Relaxed structures from a DFT study of interstitial Li at the threading mixed (a+c) dislocation in AlN (P63mc)

They can include metastable forms and reference structures, such as a clean host or a free molecule. Learned potentials proposed many of the starting structures, and made any amorphous part.

The defect in the dipole's cell (Al336LiN336, charge +1), relaxed in r2SCAN:
673
Lattice="18.421 -18.8895 1.8583 18.7425 18.8895 -2.6399 0 0 9.9566" pbc="T T T"
N 13.56 11.796 -1.687
N 22.899 11.657 -1.539
Al 27.481 7.237 -1.414
N 16.725 11.741 -1.446
N 19.842 11.698 -1.409
Al 25.936 9.856 -1.271
N 21.579 14.377 -1.26
Al 13.506 9.92 -1.155
N 18.51 14.421 -1.197
N 15.398 14.5 -1.234
Al 26.063 4.58 -1.05
Al 24.431 7.21 -1.083
Al 15.112 7.197 -1
Al 22.877 9.873 -0.996
Al 24.467 12.523 -1.014
Al 18.26 7.212 -0.882
Al 21.366 7.202 -0.91
Al 16.665 9.916 -0.926
Al 19.793 9.894 -0.881
Al 15.186 12.66 -0.877
N 20.407 17.102 -0.943
N 17.329 17.158 -0.903
Al 27.896 2.026 -0.766
Al 16.831 4.514 -0.801
Al 19.953 4.519 -0.773
Al 23.03 4.521 -0.847
Al 18.324 12.601 -0.761
Al 21.419 12.571 -0.806
Al 24.84 1.852 -0.684
Al 34.517 1.01 -0.596
Al 31.419 1.242 -0.627
Al 18.673 1.82 -0.586
Al 21.759 1.822 -0.612
Al 29.596 -0.505 -0.524
Al 17.012 15.341 -0.519
Al 20.104 15.29 -0.541
Al 26.661 -0.81 -0.417
N 31.864 4.678 -0.308
Al 18.926 18.017 -0.233
Al 9.443 0.453 -0.069
Al 33.409 3.714 -0.081
N 7.093 4.411 -0.014
Al 6.559 0.781 0.063
Al 3.507 0.871 0.08
Al 13.174 -3.683 0.23
Al 28.705 -3.463 0.156
N 28.962 4.653 0.318
N 8.825 7.086 0.291
Al 5.429 3.537 0.394
N 10.386 9.873 0.426
N 10.371 4.267 0.474
N 27.429 7.255 0.465
N 8.72 -4.668 0.633
N 30.577 -4.266 0.574
Al 8.619 3.428 0.602
N 11.961 7.109 0.648
N 25.893 9.884 0.613
Al 11.763 -6.374 0.705
Al 30.397 -6.189 0.688
Al 30.535 3.911 0.723
Al 7.184 6.198 0.696
N 7.173 -7.277 0.792
N 26.046 4.56 0.83
N 24.408 7.212 0.803
N 13.531 9.911 0.759
Al 29.006 6.411 0.881
N 15.128 7.185 0.913
N 22.849 9.89 0.895
N 24.413 12.563 0.873
Al 10.252 -9.021 0.973
Al 10.274 -3.875 0.998
N 32.669 -1.579 1.012
N 13.674 4.41 0.96
N 23.037 4.51 1.044
Al 10.355 6.114 1.036
N 18.267 7.21 1.022
N 21.361 7.202 0.985
Al 27.467 9.011 1.038
N 16.666 9.925 0.983
N 19.78 9.906 1.018
N 15.169 12.666 1.026
N 27.941 1.954 1.117
N 16.851 4.494 1.107
N 19.968 4.507 1.127
N 18.296 12.62 1.14
N 21.378 12.599 1.09
Al 8.745 -6.416 1.202
N 5.831 -4.576 1.174
Al 32.28 -3.415 1.214
N 24.86 1.829 1.213
Al 11.93 8.953 1.186
N 34.515 1.037 1.306
N 31.441 1.35 1.266
N 12.499 1.612 1.326
N 15.601 1.764 1.309
N 18.693 1.802 1.316
N 21.78 1.804 1.288
Al 25.976 6.349 1.304
N 29.554 -0.551 1.352
Al 27.613 3.747 1.385
Al 13.555 6.251 1.415
Al 24.408 8.986 1.372
Al 13.571 11.721 1.355
N 20.037 15.325 1.355
N 16.932 15.357 1.378
N 7.799 -1.969 1.502
N 20.505 -0.904 1.518
N 23.581 -0.895 1.497
N 26.635 -0.825 1.472
Al 12.157 3.437 1.538
Al 22.924 6.307 1.542
Al 15.088 9.002 1.467
N 4.737 -1.834 1.619
N 11.318 -1.33 1.631
N 14.345 -0.994 1.629
N 17.427 -0.916 1.559
Al 24.605 3.638 1.633
Al 16.716 6.309 1.599
Al 19.838 6.311 1.635
Al 18.228 9.01 1.593
Al 21.335 8.989 1.56
Al 16.711 11.723 1.631
Al 22.917 11.652 1.55
N 22.323 -14.388 1.716
N 19.208 -14.336 1.737
Al 7.391 -3.749 1.734
N 19.222 -3.612 1.74
N 22.306 -3.614 1.709
N 25.406 -3.589 1.747
Al 34.285 -0.791 1.678
Al 15.317 3.581 1.714
Al 21.542 3.614 1.746
Al 19.842 11.684 1.671
N 18.866 18.053 1.664
Al 31.314 -0.524 1.804
N 9.414 0.487 1.792
Al 18.446 3.613 1.771
N 33.381 3.781 1.787
Al 21.562 14.357 1.822
Al 15.267 14.471 1.763
N 16.15 -14.269 1.895
N 20.926 -11.687 1.871
N 24.072 -11.74 1.925
N 22.536 -9.023 1.922
N 20.922 -6.317 1.861
N 24.042 -6.323 1.89
N 16.162 -3.633 1.855
Al 23.359 0.925 1.923
Al 26.461 1.012 1.858
Al 29.594 1.405 1.922
Al 18.473 14.392 1.863
Al 18.858 -17.968 1.977
N 17.829 -11.645 1.973
N 19.42 -8.993 1.951
N 25.678 -9.039 2.038
N 17.831 -6.309 1.952
N 27.187 -6.291 2.047
Al 4.412 -3.642 1.996
N 6.566 0.821 1.952
Al 14.123 0.833 2.006
N 3.521 0.899 1.978
Al 17.189 0.898 1.984
Al 20.27 0.909 1.964
N 16.334 -8.981 2.125
N 13.146 -3.758 2.096
N 28.524 -3.459 2.053
Al 33.045 1.999 2.055
Al 20.379 17.077 2.13
Al 20.733 -15.293 2.226
N 14.761 -11.609 2.244
N 14.77 -6.342 2.178
Al 19 -1.801 2.196
Al 22.074 -1.796 2.163
Al 25.158 -1.754 2.162
Al 28.236 -1.584 2.164
Al 11.173 0.522 2.177
Al 17.295 17.128 2.16
Al 17.666 -15.248 2.312
Al 15.937 -1.825 2.275
Al 9.489 -1.49 2.336
Al 6.353 -1.016 2.288
N 5.452 3.573 2.301
Al 22.465 -12.619 2.424
N 13.261 -8.975 2.443
Al 17.723 -4.507 2.443
Al 20.782 -4.507 2.36
Al 23.873 -4.499 2.367
Al 12.895 -1.97 2.392
Al 3.259 -0.921 2.356
Al 19.368 -12.579 2.454
Al 20.97 -9.905 2.505
Al 24.085 -9.939 2.544
Al 19.389 -7.202 2.514
Al 22.481 -7.217 2.477
Al 26.976 -4.445 2.465
N 8.639 3.441 2.496
N 30.405 3.703 2.487
Al 16.312 -12.534 2.644
Al 17.89 -9.88 2.615
Al 25.606 -7.214 2.57
N 11.711 -6.343 2.583
N 30.379 -6.276 2.588
Al 14.71 -4.553 2.647
N 7.212 6.218 2.606
N 11.719 -11.598 2.662
Al 27.221 -9.976 2.731
Al 16.334 -7.205 2.685
Al 8.197 1.595 2.655
Al 5.117 1.744 2.667
Al 2.038 1.804 2.679
Al 28.723 -7.202 2.835
Al 30.325 -4.323 2.822
N 10.144 -3.657 2.768
Al 31.954 4.602 2.807
N 28.952 6.364 2.76
Al 14.833 -9.855 2.875
N 10.2 -8.996 2.853
N 27.42 8.982 2.92
Al 13.29 -12.478 3.035
Al 13.29 -7.21 3.005
N 10.41 6.122 2.959
N 8.687 -6.36 3.081
Al 11.701 -4.555 3.1
N 32.15 -3.456 3.106
Al 7.095 4.37 3.05
N 11.958 8.958 3.108
N 27.517 3.673 3.25
N 25.924 6.314 3.19
Al 11.783 -9.853 3.261
N 13.58 6.244 3.326
N 24.37 8.968 3.26
N 13.562 11.757 3.268
Al 10.261 -7.249 3.448
N 12.136 3.451 3.429
Al 29.08 4.623 3.436
N 22.884 6.284 3.436
Al 8.79 7.069 3.357
N 15.095 9.015 3.38
N 22.899 11.656 3.439
N 24.542 3.599 3.524
N 16.709 6.301 3.504
N 19.812 6.297 3.535
N 18.22 9.016 3.496
N 21.314 8.983 3.455
Al 10.331 9.854 3.513
N 16.71 11.753 3.542
N 7.287 -3.662 3.599
N 34.223 -0.775 3.565
N 15.295 3.564 3.62
N 21.494 3.584 3.645
Al 10.407 4.288 3.558
Al 27.48 7.239 3.565
N 19.841 11.696 3.57
N 31.283 -0.556 3.679
N 18.411 3.59 3.675
Al 11.939 7.113 3.707
Al 25.936 9.857 3.707
N 21.585 14.376 3.715
N 15.375 14.526 3.705
Al 8.839 -4.625 3.752
N 23.311 0.888 3.825
N 26.409 0.974 3.762
N 29.539 1.328 3.811
Al 13.498 9.916 3.828
N 18.527 14.413 3.765
N 18.865 -17.945 3.877
Al 7.221 -7.257 3.89
N 4.336 -3.595 3.886
N 14.096 0.8 3.901
N 17.153 0.866 3.883
N 20.227 0.876 3.865
N 33.026 2.043 3.935
Al 26.06 4.584 3.927
Al 24.43 7.211 3.895
Al 32.618 -1.693 4.038
N 28.185 -1.603 4.045
Al 13.649 4.45 4.021
Al 15.11 7.195 3.98
Al 16.659 9.92 4.049
Al 22.877 9.873 3.982
Al 24.467 12.523 3.964
N 20.409 17.103 4.032
N 20.747 -15.268 4.128
N 18.957 -1.835 4.095
N 22.033 -1.829 4.064
N 25.12 -1.789 4.066
N 11.152 0.554 4.051
Al 23.027 4.525 4.131
Al 18.258 7.214 4.096
Al 21.365 7.203 4.068
Al 19.792 9.893 4.097
Al 15.156 12.672 4.091
N 17.331 17.168 4.07
N 17.666 -15.223 4.206
N 15.894 -1.864 4.171
N 9.429 -1.379 4.237
N 6.292 -0.959 4.19
Al 27.887 2.036 4.202
Al 16.829 4.514 4.178
Al 19.95 4.52 4.205
Al 18.324 12.598 4.215
Al 21.42 12.57 4.171
N 22.477 -12.597 4.327
Al 5.844 -4.597 4.272
N 17.677 -4.537 4.336
N 20.744 -4.532 4.259
N 23.834 -4.524 4.272
N 12.874 -2.025 4.27
N 3.197 -0.875 4.255
Al 31.411 1.23 4.337
Al 24.826 1.866 4.293
N 19.365 -12.562 4.35
N 20.963 -9.899 4.405
N 19.361 -7.213 4.41
N 22.467 -7.226 4.38
N 26.907 -4.48 4.353
Al 34.493 0.985 4.364
Al 12.499 1.677 4.397
Al 15.583 1.793 4.384
Al 18.669 1.821 4.393
Al 21.752 1.825 4.366
Al 17.082 15.347 4.444
Al 20.12 15.289 4.434
N 16.293 -12.514 4.53
N 17.867 -9.875 4.507
N 24.095 -9.933 4.451
N 25.604 -7.225 4.483
N 14.646 -4.59 4.53
Al 29.558 -0.477 4.473
N 8.145 1.664 4.546
Al 17.383 -17.032 4.602
N 27.243 -9.984 4.65
N 16.289 -7.22 4.574
Al 7.745 -2.042 4.603
Al 17.407 -0.893 4.638
Al 20.477 -0.885 4.597
Al 23.545 -0.867 4.575
Al 26.588 -0.754 4.568
N 1.99 1.846 4.577
N 5.074 1.793 4.566
N 28.707 -7.238 4.735
Al 28.341 -3.37 4.743
Al 4.706 -1.865 4.697
Al 11.288 -1.212 4.727
Al 14.331 -0.953 4.706
N 31.869 4.676 4.671
Al 18.939 18.022 4.745
Al 19.244 -14.37 4.82
Al 22.343 -14.418 4.792
N 14.792 -9.865 4.761
N 29.979 -4.452 4.795
Al 19.2 -3.595 4.821
Al 22.265 -3.595 4.789
Al 25.33 -3.556 4.832
N 13.243 -12.506 4.912
Al 20.938 -11.701 4.95
N 13.232 -7.239 4.889
Al 20.905 -6.306 4.939
Al 16.158 -3.608 4.942
Al 9.441 0.454 4.909
Al 33.409 3.703 4.896
Al 16.208 -14.309 4.987
Al 24.063 -11.755 4.995
Al 19.427 -8.992 5.034
Al 22.525 -9.022 4.997
Al 17.832 -6.297 5.036
Al 24.002 -6.308 4.961
N 11.616 -4.636 4.967
Al 6.557 0.781 5.041
N 7.095 4.417 4.966
Al 17.862 -11.66 5.06
N 11.735 -9.88 5.142
Al 25.648 -9.041 5.104
Al 27.11 -6.253 5.111
Al 3.502 0.871 5.057
Al 16.36 -8.98 5.215
Al 30.295 -6.331 5.191
Al 13.172 -3.683 5.208
Al 14.816 -11.632 5.338
N 10.202 -7.281 5.326
Al 14.79 -6.323 5.273
N 28.969 4.652 5.297
N 8.831 7.105 5.276
Al 5.43 3.539 5.373
N 27.431 7.254 5.444
N 10.396 9.936 5.43
Al 13.305 -8.986 5.538
N 10.372 4.274 5.453
N 8.72 -4.668 5.611
Al 8.62 3.433 5.582
N 11.961 7.126 5.625
N 25.894 9.883 5.592
Al 11.763 -6.375 5.683
Al 30.541 3.9 5.695
Al 7.189 6.207 5.677
N 13.511 9.971 5.746
Al 11.781 -11.625 5.761
N 7.173 -7.277 5.77
N 26.046 4.561 5.807
N 24.409 7.212 5.782
N 13.673 4.416 5.938
Al 29.009 6.41 5.859
N 15.121 7.2 5.892
N 22.849 9.889 5.874
N 24.415 12.563 5.851
Al 10.252 -9.021 5.951
Al 10.274 -3.876 5.976
N 32.689 -1.511 5.96
N 23.036 4.511 6.023
Al 10.358 6.123 6.015
N 18.265 7.212 5.999
N 21.361 7.202 5.963
Al 27.468 9.01 6.016
N 16.663 9.931 5.956
N 19.78 9.905 5.996
N 15.163 12.707 6.008
N 27.942 1.957 6.088
N 16.848 4.499 6.085
N 19.967 4.508 6.105
N 18.3 12.625 6.118
N 21.381 12.599 6.067
Al 8.745 -6.416 6.181
N 5.833 -4.576 6.152
N 31.442 1.374 6.233
N 24.858 1.833 6.193
Al 11.928 8.974 6.168
N 29.561 -0.529 6.343
N 34.52 1.065 6.271
N 12.499 1.614 6.304
N 15.6 1.766 6.287
N 18.692 1.804 6.295
N 21.778 1.806 6.267
Al 25.977 6.349 6.282
Al 13.537 11.786 6.343
N 20.067 15.327 6.331
N 17.031 15.375 6.342
Al 27.614 3.75 6.36
Al 13.552 6.259 6.394
Al 15.082 9.022 6.444
Al 24.408 8.986 6.35
N 17.332 -16.996 6.497
Al 32.685 -3.23 6.468
N 7.8 -1.968 6.481
N 17.425 -0.916 6.538
N 20.502 -0.904 6.497
N 23.573 -0.891 6.474
N 26.617 -0.799 6.459
Al 12.158 3.44 6.516
Al 22.924 6.308 6.521
Al 21.335 8.988 6.538
Al 22.919 11.651 6.528
Al 29.801 -4.381 6.613
N 4.739 -1.833 6.596
N 11.318 -1.33 6.609
N 14.345 -0.994 6.608
Al 24.605 3.641 6.614
Al 16.713 6.314 6.577
Al 19.836 6.312 6.613
Al 18.226 9.011 6.571
Al 16.712 11.721 6.604
Al 19.844 11.682 6.649
N 18.894 18.062 6.641
N 22.322 -14.387 6.695
N 19.205 -14.339 6.715
Al 7.393 -3.749 6.711
N 19.219 -3.612 6.72
N 22.299 -3.612 6.692
N 25.382 -3.574 6.742
N 28.34 -3.363 6.69
Al 34.325 -0.739 6.659
Al 15.316 3.583 6.692
Al 18.444 3.615 6.75
Al 21.541 3.615 6.725
N 20.926 -11.687 6.85
N 20.922 -6.317 6.84
N 16.161 -3.633 6.834
Al 31.32 -0.488 6.784
N 9.414 0.488 6.771
N 33.381 3.788 6.767
Al 21.58 14.355 6.804
Al 15.461 14.473 6.839
N 16.147 -14.274 6.872
N 24.075 -11.735 6.905
N 19.42 -8.994 6.93
N 22.538 -9.021 6.902
N 17.83 -6.309 6.93
N 24.041 -6.317 6.869
N 6.566 0.822 6.93
Al 20.269 0.91 6.943
Al 23.358 0.928 6.903
Al 26.463 1.028 6.85
Al 29.602 1.441 6.912
Al 18.527 14.391 6.86
Al 18.846 -17.974 6.952
N 17.828 -11.647 6.951
N 25.685 -9.022 7.016
N 27.188 -6.224 7.03
Al 4.416 -3.642 6.973
Al 14.123 0.835 6.984
N 3.521 0.9 6.955
Al 17.188 0.899 6.962
Al 33.048 2.01 7.039
N 16.334 -8.982 7.104
N 13.146 -3.758 7.074
Al 22.072 -1.794 7.145
Al 25.151 -1.74 7.147
Al 28.233 -1.561 7.119
Al 20.398 17.078 7.112
Al 20.731 -15.294 7.203
N 14.762 -11.61 7.223
N 14.77 -6.343 7.156
Al 18.998 -1.801 7.176
Al 11.173 0.523 7.155
Al 17.338 17.143 7.153
Al 17.661 -15.255 7.287
N 30.342 -6.027 7.298
Al 20.78 -4.507 7.341
Al 15.936 -1.824 7.254
Al 9.49 -1.49 7.314
Al 6.355 -1.015 7.266
Al 3.263 -0.92 7.334
N 5.454 3.576 7.28
Al 19.367 -12.581 7.432
Al 22.467 -12.617 7.403
N 13.261 -8.975 7.422
Al 17.722 -4.508 7.422
Al 23.868 -4.496 7.355
Al 12.895 -1.969 7.37
Al 20.971 -9.904 7.484
Al 24.092 -9.931 7.522
Al 19.389 -7.202 7.493
Al 22.484 -7.215 7.456
Al 25.619 -7.193 7.548
Al 26.97 -4.384 7.48
N 8.641 3.444 7.475
N 30.401 3.692 7.463
Al 16.312 -12.537 7.622
N 11.721 -11.599 7.64
Al 17.891 -9.881 7.593
N 11.711 -6.343 7.561
Al 14.709 -4.554 7.625
Al 8.197 1.596 7.633
Al 5.118 1.745 7.645
N 7.219 6.228 7.585
Al 27.229 -9.946 7.72
Al 16.334 -7.205 7.664
N 10.145 -3.657 7.746
Al 2.041 1.807 7.657
N 28.952 6.361 7.739
N 10.201 -8.997 7.831
Al 28.775 -7.092 7.803
Al 31.949 4.602 7.784
Al 14.833 -9.856 7.854
N 10.415 6.128 7.936
N 27.421 8.981 7.899
Al 13.292 -12.481 8.013
Al 13.29 -7.21 7.984
Al 7.097 4.375 8.028
N 8.688 -6.361 8.059
Al 11.702 -4.555 8.078
N 11.977 8.961 8.081
Al 11.784 -9.854 8.239
N 32.475 -3.298 8.236
N 27.518 3.663 8.228
N 25.925 6.311 8.168
N 24.37 8.967 8.238
N 13.582 6.246 8.304
Al 8.8 7.083 8.333
Al 10.261 -7.249 8.426
N 12.137 3.453 8.407
Al 29.078 4.62 8.414
N 22.886 6.282 8.415
N 15.103 9.019 8.351
N 21.315 8.983 8.434
N 34.291 -0.723 8.547
N 24.547 3.592 8.505
Al 10.408 4.291 8.534
N 16.71 6.302 8.481
N 19.813 6.296 8.513
N 18.224 9.013 8.474
Al 10.378 9.902 8.473
N 7.291 -3.662 8.576
N 15.296 3.564 8.598
N 21.497 3.581 8.623
Al 8.842 -4.626 8.73
N 31.333 -0.528 8.65
N 18.413 3.59 8.653
Al 11.943 7.117 8.687
Li 31.188 -4.523 8.783
N 20.232 0.875 8.844
N 23.321 0.882 8.804
N 26.434 0.95 8.752
N 29.549 1.321 8.798
N 18.866 -17.94 8.853
Al 7.222 -7.258 8.868
N 4.346 -3.595 8.864
N 14.097 0.8 8.879
N 17.155 0.866 8.861
N 33.036 2.054 8.922
N 22.052 -1.83 9.046
N 25.157 -1.795 9.048
N 28.284 -1.719 9.03
N 11.154 0.554 9.029
Al 13.65 4.451 8.999
N 20.748 -15.265 9.105
N 15.898 -1.864 9.15
N 18.965 -1.835 9.074
Al 32.711 -1.587 9.084
N 17.668 -15.216 9.182
N 20.767 -4.53 9.239
N 12.877 -2.025 9.248
N 9.432 -1.38 9.215
N 6.296 -0.959 9.168
N 3.208 -0.873 9.233
N 19.367 -12.558 9.328
N 22.481 -12.592 9.305
Al 5.85 -4.598 9.251
N 17.685 -4.536 9.315
N 23.903 -4.518 9.258
N 20.969 -9.894 9.383
N 24.109 -9.921 9.429
N 19.368 -7.21 9.388
N 22.487 -7.218 9.36
N 27.15 -4.428 9.405
Al 12.501 1.677 9.375
Al 15.585 1.793 9.362
N 16.294 -12.511 9.508
N 17.87 -9.873 9.485
N 25.656 -7.2 9.46
N 14.649 -4.59 9.509
N 8.146 1.663 9.523
N 5.077 1.792 9.543
Al 17.389 -17.021 9.58
N 27.269 -9.95 9.631
N 16.292 -7.219 9.552
Al 7.749 -2.044 9.581
Al 17.412 -0.893 9.616
Al 20.489 -0.887 9.575
Al 23.571 -0.873 9.556
N 1.997 1.849 9.555
N 14.792 -9.865 9.739
N 28.873 -7.107 9.736
Al 4.714 -1.865 9.675
Al 11.29 -1.211 9.705
Al 14.333 -0.953 9.684
Al 19.246 -14.366 9.798
Al 22.345 -14.415 9.77
Al 19.213 -3.595 9.799
Al 22.3 -3.595 9.766
Al 25.431 -3.551 9.813
N 13.241 -12.507 9.891
Al 20.94 -11.698 9.928
N 13.233 -7.239 9.867
Al 20.916 -6.304 9.918
Al 24.033 -6.305 9.942
N 11.616 -4.636 9.945
Al 16.162 -3.608 9.92
Al 16.209 -14.305 9.966
Al 17.864 -11.658 10.038
Al 24.068 -11.748 9.973
Al 19.431 -8.99 10.012
Al 22.532 -9.017 9.976
Al 17.836 -6.297 10.014
N 11.735 -9.88 10.12
Al 25.664 -9.027 10.085
Al 27.192 -6.248 10.099
Al 16.361 -8.98 10.193
Al 14.815 -11.632 10.316
N 10.202 -7.281 10.305
Al 14.792 -6.323 10.251
Al 13.305 -8.986 10.517
Al 11.78 -11.625 10.74
N 17.347 -16.982 11.478
